Calculated properties

| crystal | space group | functional | average volume per atom [Å³/atom] |
|---|---|---|---|
| NbAsO5 | P4/nmm | MS1 | 13.4 |
| AlIrTaLi | F$\bar{4}$3m | MS2 | 14.3 |
| CrTi$_7$ | I4/mmm | HSE | 16.3 |
| VNbMgO$_6$ | Cm | PET-OMat-S (machine-learned potential) | 12.3 |
| In$_2$Mn$_6$N | P4/mmm | GGA-PBEsol | 12.3 |
| TaIrCu4 | F-43m | r²SCAN | 12.6 |
| Rb$_2$SiH$_6$ | Fm$\bar{3}$m | r2SCAN+D3(BJ) | 14.3 |
| Ni$_3$Co$_4$Pt | P3m1 | GGA-PBEsol | 11.2 |